Calculated properties

| Compound | Case | Method | Remark | Bulk-to-segregation-site energy difference for the solute, substitutional in bulk Al3Sc as reference (negative = exothermic segregation) [eV] |
|---|---|---|---|---|
| Mo substituting for Sc at the Σ11 (113)[1-10] symmetric tilt grain boundary in L12 Al3Sc | substituting for Sc 1.5 Å from the boundary plane, one solute atom per 1.11 nm² | DFT (r2SCAN) | not checked against measurements | -0.83 |